Q: What does PBEsol ΔSCF on r2SCAN+rVV10 geometries give for a surface O atom (bonded to Si, and to Si of the adsorbate; 0.1 Å above the adsorbate-free surface's top heavy atom) beside the adsorbed product of the step O-SiMe2(NMe2)* + H → O-SiMe2* + HNMe2 (earlier: SiMe2(NMe2)2 binds at O-H and loses NMe2 as HNMe2) on α-cristobalite SiO2 (101) with silanol number α_OH = 4.9 nm⁻² (single silanols) (coverage 0.61 per nm²) (remark: its lab check passed, but had no case like this; the product may have lower forms)?
A: The E_B(O 1s) (adsorbate-free surface E_vac = 0, calibrated to one experimental line) is 537.74 eV and the binding energy offset of the oxygen 1s photoemission peak from the substrate's own peak is -0.21 eV.

Q: What does HSE06 ΔSCF on r2SCAN+rVV10 geometries give for an O atom (bonded to W) of intact adsorbed WOCl4 on amorphous Al2O3 with 7.2 OH per nm² (coverage 0.90 per nm²) (remark: its lab check passed, but had no case like this; one small patch, and a learned potential made the glass; the surface is metastable, as it has a lower form; a bond of the surface opens; less sure, as electrons probably drifted into a level that the hole pulls down)?
A: The E_B(O 1s) (adsorbate-free surface E_vac = 0, calibrated to one experimental line) is 536.73 eV and the binding energy offset of the oxygen 1s photoemission peak from the substrate's own peak is 0.74 eV.

Task: estimate the r2SCAN ΔSCF on r2SCAN+rVV10 geometries result for an O atom (in CH3O3S; bonded to S, and to Hf of the surface; one of 2 alike) of the adsorbed product of the step OH* + MeSO3H → O3SMe* + H2O on hydroxylated monoclinic HfO2(-111) surface (2.3 terminal OH/nm², 2.3 bridging OH/nm²) (coverage 0.76 per nm²) (remark: its lab check passed, but had no case like this; the product may have lower forms).
Answer: E_B(O 1s) (adsorbate-free surface E_vac = 0, calibrated to one experimental line) 537.47 eV, binding energy offset of the oxygen 1s photoemission peak from the substrate's own peak 2.26 eV, initial-state contribution to the substrate-referenced oxygen 1s binding-energy shift 1.10 eV and final-state term of ΔE_B(O 1s) relative to the substrate peak 1.16 eV